## Sc₅Al₃N₈ (P4mm), point defect V(Sc)⁰ (site 3 of 4), supercell size: 32 atoms
r2SCAN results
remark: doubtful
total spin moment m_s of the cell: 0.333 μB
largest local spin magnetic moment μ_spin: 0.459 μB

## lithium niobite (LiNbO₂), point defect Ru(Li), site fraction 1/8
r2SCAN+D3(BJ) results
total spin moment m_s of the cell: 1 μB
largest local spin magnetic moment μ_spin: 0.667 μB